Simulation summary

zinc blende indium monophosphide, Re incorporated on the In sublattice (Re_In) by DFT-HSE06 (remark: a charge may not be stable) -> maximum stable charge state, q_max 2 e
hexagonal Zr4Al3 (space group P6/mmm) by DFT-PBEsol (remark: not checked against measurements) -> square of the intraband plasma energy along the a axis 11.5 eV², square of the intraband plasma energy along the c axis 25.5 eV²
H2O* → OH* + H* on Mo(321) by optB88-vdW//rev-vdW-DF2 (remark: the same calculation in rev-vdW-DF2 missed its lab check) -> E_TS − E_IS, with the adsorbed reactant as initial state 0.38 eV, E_TS − E(gas-phase reactant) -0.47 eV
bare amorphous InGaZnO4, etch step *In + *OH + HCl(g) → *In-Cl + H2O(g) (HCl turning OH into H2O, with its Cl going to In; once the site has reacted with 1 HCl), 1.16 nm² cell by r2SCAN+rVV10 (remark: one patch of a glass that a learned potential made; the reference surface relaxed to a lower form) -> r(In-Cl) at the TS, bond formed 2.65 Å, r(O-H) at the TS, bond formed 1.37 Å, r(Cl-H) at the TS, bond broken 1.44 Å, r(O-In) at the TS, bond broken 2.25 Å, r(O-Ga) at the TS, bond broken 1.92 Å, minimum possible magnitude of the TS imaginary frequency 389 1/cm
CF4 at the mono-H-terminated Si(110) surface, one H per topmost Si, intact molecule, surface coverage 0.80 nm^-2 by r2SCAN+rVV10 -> shortest nonbonded F···Si distance between adsorbate F and surface Si 3.53 Å, maximum adsorption-induced C–F bond length change -0.001 Å
amorphous Ga2O3 containing an H_i defect, N = 180 atoms, sample 5 by HSE06 (relaxed in HSE06) + transition-state theory with r2SCAN prefactors (remark: a learned potential made the glass; the activation energy is too high, to judge by measurements) -> log10 of the defect diffusion coefficient in cm²/s for charge state +1 at 100 °C -20.0, log10 of the defect diffusion coefficient in cm²/s for charge state +1 at 200 °C -16.0, log10 of the defect diffusion coefficient in cm²/s for charge state +1 at 300 °C -13.4, log10 of the defect diffusion coefficient in cm²/s for charge state +1 at 400 °C -11.6
methylated amorphous SiO2 with 2.8 Si-CH3/nm² and 1.4 OH/nm² (model of SiOCH), reaction O-H* + Si2H6 → O-SiH3* + SiH4, in-plane cell area 1.45 nm² by ωB97M-V//r2SCAN+rVV10 with a CCSD(T) cluster correction (remark: not checked against measurements; one patch of a glass that a learned potential made; the slab may have a lower form) -> reaction energy with the products still adsorbed, referenced to the separated reactants -1.36 eV, reaction energy between isolated reactants and isolated products -1.23 eV, byproduct desorption energy, E_des 0.13 eV
SF6 adsorbed on bare Ru(0001), coverage 0.99 per nm², intact by r2SCAN+rVV10 (remark: at best metastable, as a reacted form is lower in r2SCAN+rVV10) -> energy cost of deforming the surface to its adsorbed geometry 0.00 eV, ΔE_def of the adsorbate 0.00 eV, adsorbate-surface interaction energy E_int at the adsorbed geometry -0.31 eV, nonlocal correlation contribution to the adsorption energy (dispersion) -0.26 eV